First-principles data

Compound, Space group, Case, Functional, Remark, Result
Sb2SSeTe, -, "sheet, +3% biaxial strain in its plane", HSE06@PBE, -, calculated energy gap 1.1 eV
BiPPb2S6, C2/m, -, PET-OMat-S (machine-learned potential), -, E_form -0.1 eV/atom
CoLa2O6Ti, P4/mmm, -, DFT (PBE), -, total magnetic moment per atom 0.1 Bohr magnetons per atom
Pb2HfNbO6, R3m, -, vdW-DF-cx, doubtful: it includes the strain energy of another functional's geometry, E_form -2.5 eV/atom
potassium germanium triiodide, R3m, -, GW (G0W0@PBE), -, calculated direct band gap 1.650 eV
As7Co9Ni3V2, P-6, -, DFT (PBE), -, total magnetic moment per atom 0.5 Bohr magnetons per atom
ordered Sn0.75Si0.25O2, R-3, -, DFT (LDA), -, E_form -2.1 eV/atom
CoRuSi2, P21, -, WC, "doubtful: the average over energy may be far from the value at the Fermi level itself, and can even change the other way", DOS near EF (about ±0.2 eV) 0.658 states/eV per atom; electron spin polarization in an energy window around EF -9.42 %